{"compound": "4H-SiC", "space_group": "P63mc", "system": "W on Si's site, on the quasi-cubic site of Si, net spin 0 μB at charge +2 and 1 μB at charge +1", "method": "HISS", "remark": "such values missed their lab check", "free-to-bound emission linewidth at 0 K (electron capture in charge state +2) [eV]": 0.41, "free-to-bound emission linewidth at 0 K (hole capture in charge state +1) [eV]": 0.41}